H$_2$PO$_4$⁻ attack on a WO$_2$(OH)-OWO$_2$OH cluster representing WO$_3$ with W–O bond rupture in aqueous medium, microsolvated by 3 extra waters, 1 mol/L etchant, metal binds the entering ligand first
functional: PBE0-D3(BJ)/SMD//B3LYP-D4
remark: this method missed its lab check; the change with temperature is unreliable; the metal has fewer neighbors than in many solids, so may react far more easily than its film; the metal may hold too few waters; ωB97M-V's barriers on metals are below measured ones; forms with a further bridge, which can be much lower, were left out
log10 k (Eyring, per bond, k in s⁻¹, 80 °C, 1 M etchant): 7.0
log10 k (Eyring, per bond, k in s⁻¹, 160 °C, 1 M etchant): 8.2

polar o-ZrO$_2$ with 6.25% of the cations replaced by Te, relaxed lattice parameters and positions (zero stress), one Zr$_{30}$Te$_2$O$_{64}$ SQS, no configurational averaging
functional: PBEsol
mean static dielectric constant at fixed strain: 27.4
ε$_{11}$^S (static, a = long axis): 24.6
low-frequency dielectric constant along [010], clamped cell: 30.2
ε$_c$ at fixed strain (static, polar axis): 27.4